With r²SCAN, we obtain for an Oᵢ center in trigonal Ni₂Al₃ (P3̄m1) (one host Ni atom pushed out of its lattice position) a distance from the O defect atom to the nearest Ni site of the perfect lattice of 1.36 Å.